When cubic Sr2CrVO6 (space group Fm-3m, cubic) is calculated with r2SCAN+U, the volume per atom is 11.3 Å³ per atom.